Calculated properties

compound, symmetry, theory, "area-weighted surface energy ⟨γ⟩ from the Wulff construction (MLIP-relaxed slabs, no DFT relaxation) [J m⁻²]", area fraction of the dominant facet family in the Wulff shape (slabs relaxed by MLIP only) [%], Wulff shape flatness (slabs relaxed with an MLIP only), "elongation ratio of the Wulff construction (ML-potential-relaxed slabs, no DFT relaxation)", ECS sphericity from surface slabs optimised with an ML potential alone
MgAlB4, P6/mmm, "PET-OMat, on slabs that it relaxed and DFT didn't", 1.80, 48, 1.48, 1, 0.93